DFT results

hafnium tungsten oxide HfW₃O₈ (P1, triclinic); AM05 (remark: doubtful: it includes the strain energy of another functional's geometry); alloy formation enthalpy from the P21/c parent compounds HfO₂ and WO₂ 73.61 meV atom⁻¹